We ran HSE03 on HfAu6Ga [P4/mmm] and found that its N(E) within ~0.2 eV of EF is 0.306 states/eV per atom.
When SnSb2O6 [C2/c] is calculated with r2SCAN meta-GGA (remark: doubtful: differences from other cells or methods may come from unequal k-meshes, smearings or other settings), the softest optical mode frequency at q = 0 (negative if unstable) is 66.23 cm-1.
When rhombohedral KSr2InBr6 [R3] is calculated with MACE-MPA-0 (machine-learned potential) (remark: without LO-TO splitting), the ω_max(Γ) is 134 cm-1.
When cubic Rh2CuV [Fm-3m] (same cell size and shape as Rh2CuPb) is calculated with vdW-DF-cx, the average vF is 2.167 10⁵ m/s.
When tetragonal Lu3Si2N3O4 [I-4m2] is calculated with HISS+SOC, the calculated smallest direct gap is 4.589 eV.
When monoclinic Mg2Sb2O7 [C2/m] is calculated with HSEsol, the effective mass of electrons is 0.37 m0.
We ran vdW-DF-C09 on rhombohedral CsSbS2 [R-3m] and found that its effective mass of electrons is 0.22 m0.
When tetragonal ScPt2Ga [I4/mmm] is calculated with rev-vdW-DF2, the cell volume per atom is 15.9 Å³/atom.